Compound & Space group & Theory & Result \\
\hline
HgCd2O3 & R-3m & HSE & formation energy -0.8 eV per atom \\
SrP & P-62m & an optimally tuned hybrid with spin-orbit coupling & calculated band gap 1.4 eV \\
In2VO5 (203) surface & Pnma & r²SCAN & surface energy 0.9 J/m² \\
Ca3Lu4O9 & R3 & r²SCAN & bulk modulus 134 GPa \\